Q: What does ωB97M-V//PBE0-D3(BJ) give for the gas-phase reaction SiHMe(OEt)2 + HF → SiHMeF(OEt) + EtOH (remark: not checked against measurements; the barrier from the reactants' complex may be much higher)?
A: The activation enthalpy at 298 K (one step, from separated reactants) is 43.6 kJ/mol, the Gibbs energy of activation at 298 K and 1 bar (one step, from separated reactants) is 90 kJ/mol, the Gibbs energy of activation at 500 K and 1 bar (one step, from separated reactants) is 122 kJ/mol and the Gibbs energy of activation at 700 K and 1 bar (one step, from separated reactants) is 155 kJ/mol.

Task: estimate the optB88-vdW//r2SCAN+rVV10 result for the reaction [C5H7O2]* + Mo(cht)(CO)3 → [C5H7O2]Mo(cht)(CO)2* + CO (Mo(cht)(CO)3 = tricarbonyl(cycloheptatriene)molybdenum) at a full inhibitor layer of acetylacetone (enol) (bound by Hacac + NH2* → C5H7O2* + NH3; 3.4 per nm²) on a-Si3N4 with 4.3 NH2/nm² and 4.3 NH/nm² (1.16 nm² cell) (remark: not checked against measurements; its edge-sharing tetrahedra may be unusually reactive; one patch of a glass that a learned potential made; the slab has a lower form).
Answer: reaction energy (from the separated reactants to the adsorbed products) 0.22 eV and reaction energy (from the separated reactants to the separated products) 0.44 eV